First-principles data

* cupric oxide (CuO) (space group P4/nmm): TPSS (remark: doubtful: it includes the strain energy of another functional's geometry) energy relative to the Cmce structure 40.58 meV/atom
* CSe2 (space group P63/mmc): PET-OMat-S (machine-learned potential) (remark: doubtful: it includes the strain energy of another functional's geometry) energy relative to the Cmce structure 915.3 meV/atom